Computed values

According to r2SCAN with semicore states, the 36 Ga atoms in amorphous In-Ga-Zn-O (In:Ga:Zn = 2:3:1) (defect-free, melt-quenched sample 1) (remark: such values missed their lab check; a learned potential made the glass) has an absolute gallium-71 quadrupolar coupling C_Q averaged over all gallium atoms of 17.5 MHz, an average absolute ⁷¹Ga NQCC (C_Q) across the 27 sites bonded to 4 O atoms of 17.8 MHz and an average absolute ⁷¹Ga NQCC (C_Q) across the 9 sites bonded to 5 O atoms of 16.6 MHz. According to r2SCAN with semicore states, the 28 Ga atoms in amorphous In-Ga-Zn-O (In:Ga:Zn = 2:2:1) (defect-free, melt-quenched sample 1) (remark: such values missed their lab check; a learned potential made the glass) has an absolute gallium-71 quadrupolar coupling C_Q averaged over all gallium atoms of 18.2 MHz, an average absolute ⁷¹Ga NQCC (C_Q) across the 21 sites bonded to 4 O atoms of 18.0 MHz and an average absolute ⁷¹Ga NQCC (C_Q) across the 7 sites bonded to 5 O atoms of 19.0 MHz. According to HSE06 on r2SCAN geometries, the 24 Ga atoms in amorphous InGaZnO4 of low density (4.75 g/cm³) (defect-free, quenched sample 8) (remark: such values missed their lab check; a learned potential made the glass) has an absolute gallium-71 quadrupolar coupling C_Q averaged over all gallium atoms of 18.3 MHz and an average absolute ⁷¹Ga NQCC (C_Q) across the 23 sites bonded to 4 O atoms of 17.9 MHz. According to LAK on r2SCAN geometries, the 36 Ga atoms in amorphous In-Ga-Zn oxide (In:Ga:Zn = 1:3:2) (defect-free, quenched sample 4) (remark: such values missed their lab check; a learned potential made the glass) has an absolute gallium-71 quadrupolar coupling C_Q averaged over all gallium atoms of 16.2 MHz, an average absolute ⁷¹Ga NQCC (C_Q) across the 30 sites bonded to 4 O atoms of 15.6 MHz and an average absolute ⁷¹Ga NQCC (C_Q) across the 6 sites bonded to 5 O atoms of 19.6 MHz.